Calculated properties

compound, symmetry, theory, result
MgPd6Sb, P4/mmm, DFT-r2SCAN, unscreened plasma energy of the conduction electrons 4.02 eV; lowest unscreened intraband plasma energy over electric-field directions 3.85 eV; −Re(ε)/Im(ε) at a wavelength of 633 nm 0.29; solar absorptance of an opaque sample 36 %; T_lum (film thickness 10 nm) 20 %; hyperbolic window width 0.00 eV
Sr3Pd6Ga2, Im-3m, DFT-r2SCAN, unscreened plasma energy of the conduction electrons 3.30 eV; lowest plasmon frequency 10.23 eV; −Re(ε)/Im(ε) at a wavelength of 633 nm 0.41; solar absorptance of an opaque sample 43 %; T_lum (film thickness 10 nm) 40 %; average interband contribution to Im(ε) in the 800–2500 nm range 32
Mg3Pd2Pt, P-3m1, DFT-r2SCAN, unscreened plasma energy of the conduction electrons 6.20 eV; lowest plasmon frequency 15.02 eV; −Re(ε)/Im(ε) at a wavelength of 633 nm 0.97; solar absorptance of an opaque sample 25 %; T_lum (film thickness 10 nm) 37 %; hyperbolic window width 0.00 eV
CaMg5Sn6, Immm, DFT-r2SCAN, unscreened plasma energy of the conduction electrons 7.57 eV; lowest unscreened intraband plasma energy over electric-field directions 5.94 eV; lowest plasmon frequency 12.71 eV; −Re(ε)/Im(ε) at a wavelength of 633 nm 0.68; solar absorptance of an opaque sample 23 %; T_lum (film thickness 10 nm) 22 %
Mg2Cu3Ga2, C2/m, DFT-r2SCAN, unscreened plasma energy of the conduction electrons 5.97 eV; lowest unscreened intraband plasma energy over electric-field directions 4.52 eV; lowest plasmon frequency 13.98 eV; −Re(ε)/Im(ε) at a wavelength of 633 nm 0.44; solar absorptance of an opaque sample 30 %; T_lum (film thickness 10 nm) 17 %
La2Zn2Sn, Cmmm, DFT-r2SCAN, unscreened plasma energy of the conduction electrons 3.55 eV; lowest unscreened intraband plasma energy over electric-field directions 3.46 eV; lowest plasmon frequency 12.54 eV; −Re(ε)/Im(ε) at a wavelength of 633 nm 0.02; solar absorptance of an opaque sample 43 %; T_lum (film thickness 10 nm) 28 %
CuPdSe4, C2/m, DFT-r2SCAN, unscreened plasma energy of the conduction electrons 4.70 eV; lowest unscreened intraband plasma energy over electric-field directions 3.22 eV; lowest plasmon frequency 20.10 eV; −Re(ε)/Im(ε) at a wavelength of 633 nm 0.75; solar absorptance of an opaque sample 29 %; T_lum (film thickness 10 nm) 23 %
Ti4ZnC2S, P-6m2, DFT-r2SCAN, unscreened plasma energy of the conduction electrons 3.27 eV; lowest unscreened intraband plasma energy over electric-field directions 1.55 eV; lowest plasmon frequency 20.01 eV; solar absorptance of an opaque sample 47 %; T_lum (film thickness 10 nm) 32 %; hyperbolic window width 0.00 eV